First-principles data

formula, space group, system, functional, remark, result
β-Si3N4, P63/m, "B on Si's site next to B on Si's site, in its lowest form at each charge", r2SCAN meta-GGA, the supercell may bias an open shell's anisotropy; not checked against measurements, "lowest eigenvalue of the elastic dipole tensor in charge state -1, with the Fermi level at the VBM (positive for lattice expansion) -25.2 eV; intermediate principal double-force moment of the defect (elastic dipole, positive = expansive), charge -1, Fermi level at the top of the valence band -19.7 eV; highest principal component of the elastic dipole tensor, P_max (charge state -1, Fermi level at the valence band maximum, positive for expansion of the host) -18.2 eV"
A-lanthanum oxide, -, "nitrogen-for-oxygen substitution next to a nitrogen-for-oxygen substitution, charge-state-specific ground-state geometry", DD-r²SCAN, the pair may not be bound; not checked against measurements, "lowest eigenvalue of the elastic dipole tensor in charge state -2, with the Fermi level at the VBM (positive for lattice expansion) 2.9 eV; intermediate principal double-force moment of the defect (elastic dipole, positive = expansive), charge -2, Fermi level at the top of the valence band 10.0 eV; highest principal component of the elastic dipole tensor, P_max (charge state -2, Fermi level at the valence band maximum, positive for expansion of the host) 10.3 eV"
α-quartz silica, P3₂21, "yttrium-for-silicon substitution, charge-state-specific ground-state geometry", r2SCAN meta-GGA, not checked against measurements, "lowest eigenvalue of the elastic dipole tensor in charge state -1, with the Fermi level at the VBM (positive for lattice expansion) 0.5 eV; intermediate principal double-force moment of the defect (elastic dipole, positive = expansive), charge -1, Fermi level at the top of the valence band 6.6 eV; highest principal component of the elastic dipole tensor, P_max (charge state -1, Fermi level at the valence band maximum, positive for expansion of the host) 14.5 eV"
HfSiO4, I41/amd, "P on Si's site next to interstitial H, in its lowest form at each charge", r2SCAN meta-GGA, not checked against measurements, "lowest eigenvalue of the elastic dipole tensor in charge state 0 (positive for lattice expansion) -3.9 eV; P2 (q = 0), elastic dipole tensor eigenvalue with P1 ≤ P2 ≤ P3 (positive for expansion) 0.7 eV; highest principal component of the elastic dipole tensor, P_max (charge state 0, positive for expansion of the host) 4.2 eV"
MnP-type NiSi, Pnma, Sb on Si's site, r2SCAN meta-GGA, not checked against measurements, "lowest principal elastic dipole moment (positive sign: defect expands the lattice) 10.2 eV; second-largest principal component of the elastic dipole tensor (positive if the defect expands the lattice) 13.0 eV; elastic dipole tensor, max. principal value (> 0 for expansion) 13.1 eV"
cubic scandium oxide, -, "nitrogen-for-oxygen substitution, charge-state-specific ground-state geometry", DD-r²SCAN, the supercell may bias an open shell's anisotropy; not checked against measurements, "lowest eigenvalue of the elastic dipole tensor in charge state +2, with the Fermi level at the VBM (positive for lattice expansion) -0.2 eV; intermediate principal double-force moment of the defect (elastic dipole, positive = expansive), charge +2, Fermi level at the top of the valence band 6.0 eV; highest principal component of the elastic dipole tensor, P_max (charge state +2, Fermi level at the valence band maximum, positive for expansion of the host) 12.9 eV"
monoclinic gallium oxide, -, "fluorine-for-oxygen substitution next to a lithium-for-gallium substitution, charge-state-specific ground-state geometry", DD-r²SCAN, the supercell may bias an open shell's anisotropy; not checked against measurements, "lowest eigenvalue of the elastic dipole tensor in charge state 0 (positive for lattice expansion) -0.2 eV; P2 (q = 0), elastic dipole tensor eigenvalue with P1 ≤ P2 ≤ P3 (positive for expansion) 1.2 eV; highest principal component of the elastic dipole tensor, P_max (charge state 0, positive for expansion of the host) 3.2 eV"
4H-silicon carbide, -, "interstitial magnesium atom, minimum-energy geometry along the jump path", r2SCAN meta-GGA, not checked against measurements, "lowest eigenvalue of the elastic dipole tensor in charge state +2, with the Fermi level at the VBM (positive for lattice expansion) 6.6 eV; intermediate principal double-force moment of the defect (elastic dipole, positive = expansive), charge +2, Fermi level at the top of the valence band 19.3 eV; highest principal component of the elastic dipole tensor, P_max (charge state +2, Fermi level at the valence band maximum, positive for expansion of the host) 19.3 eV"
m-zirconia, -, "nitrogen-for-oxygen substitution, charge-state-specific ground-state geometry", HSE06 hybrid DFT, the supercell may bias an open shell's anisotropy; not checked against measurements, "lowest eigenvalue of the elastic dipole tensor in charge state +2, with the Fermi level at the VBM (positive for lattice expansion) 0.8 eV; intermediate principal double-force moment of the defect (elastic dipole, positive = expansive), charge +2, Fermi level at the top of the valence band 4.4 eV; highest principal component of the elastic dipole tensor, P_max (charge state +2, Fermi level at the valence band maximum, positive for expansion of the host) 10.1 eV"
theta-alumina, C2/m, "vacancy on the aluminum sublattice, charge-state-specific ground-state geometry", DD-r²SCAN, the supercell may bias an open shell's anisotropy; not checked against measurements, "lowest eigenvalue of the elastic dipole tensor in charge state -2, with the Fermi level at the VBM (positive for lattice expansion) -20.1 eV; intermediate principal double-force moment of the defect (elastic dipole, positive = expansive), charge -2, Fermi level at the top of the valence band 2.1 eV; highest principal component of the elastic dipole tensor, P_max (charge state -2, Fermi level at the valence band maximum, positive for expansion of the host) 10.1 eV"
ordered Hf₀.₅Zr₀.₅O₂, Pc, "tungsten-for-hafnium substitution, ordered alloy, ground-state structure in each charge state", r2SCAN meta-GGA, not checked against measurements, "lowest eigenvalue of the elastic dipole tensor in charge state +2, with the Fermi level at the VBM (positive for lattice expansion) -10.0 eV; intermediate principal double-force moment of the defect (elastic dipole, positive = expansive), charge +2, Fermi level at the top of the valence band -7.1 eV; highest principal component of the elastic dipole tensor, P_max (charge state +2, Fermi level at the valence band maximum, positive for expansion of the host) 0.8 eV"
monoclinic hafnium oxide, P2₁/c, "interstitial silicon atom, minimum-energy geometry along the jump path", HSE06 hybrid DFT, not checked against measurements, "lowest eigenvalue of the elastic dipole tensor in charge state +4, with the Fermi level at the VBM (positive for lattice expansion) 1.6 eV; intermediate principal double-force moment of the defect (elastic dipole, positive = expansive), charge +4, Fermi level at the top of the valence band 13.7 eV; highest principal component of the elastic dipole tensor, P_max (charge state +4, Fermi level at the valence band maximum, positive for expansion of the host) 23.9 eV"